- ordered Hf₀.₅Zr₀.₅O₂ [Pc, monoclinic], La_{Hf}–W_{Hf} complex, polar orthorhombic phase, Hf/Zr in alternating (001) planes, q = -1, S = 1, approx. C1 symmetry: HSE06 total spin population on the Hf atoms 0.02 electrons, total spin population on the La atoms 0.00 electrons, total spin population on the O atoms 0.41 electrons, total spin population on the W atoms 1.51 electrons, total spin population on the Zr atoms 0.06 electrons